Cd$_{2}$Hg$_{2}$S$_{5}$Zn (I-4m2)
functional: r2SCAN meta-GGA
electron effective mass m*: 0.11 m0

CdLiNaSnTe$_{4}$ (I-4)
functional: r2SCAN meta-GGA
remark: doubtful
electron effective mass m*: 0.67 m0

HInPRb (P6$_{3}$mc)
functional: r2SCAN meta-GGA
electron effective mass m*: 0.14 m0

CsKLi$_{2}$O$_{2}$ (Cm)
functional: r2SCAN meta-GGA
electron effective mass m*: 0.49 m0

AgLaOSe (P4/nmm)
functional: r2SCAN meta-GGA
electron effective mass m*: 0.29 m0

Al$_{3}$InN$_{6}$Sc$_{2}$ (Pm)
functional: r2SCAN meta-GGA
electron effective mass m*: 0.46 m0

Al$_{2}$B$_{2}$GaN$_{5}$ (Cm)
functional: optB88-vdW
remark: doubtful
electron effective mass m*: 0.45 m0

GeNO$_{2}$Sc (Imma)
functional: TASK
electron effective mass m*: 0.87 m0

Mg3Zn3S2TeSe3 (Cm)
functional: DFT (PBEsol)
electron effective mass m*: 0.15 m0

Ba$_{4}$F$_{2}$O$_{3}$ (C2/m)
functional: PBEsol+D3
electron effective mass m*: 0.66 m0

Br$_{5}$LiNa$_{2}$Tl$_{2}$ (C2/m)
functional: DFT (PBEsol)
electron effective mass m*: 0.62 m0

Li2AgSbS4 (I-42m)
functional: optB88-vdW
electron effective mass m*: 0.28 m0